Simulation summary

1. monoclinic (P21/c) ZrO2 with Ni on 6.25% of the cation sites and compensating vacancies on 3.12% of the O sites, stress-free, one quasi-random Zr30Ni2O62 cell: r2SCAN (remark: not checked against measurements) ΔE relative to the polar Pca2_1 phase -54.7 meV per formula unit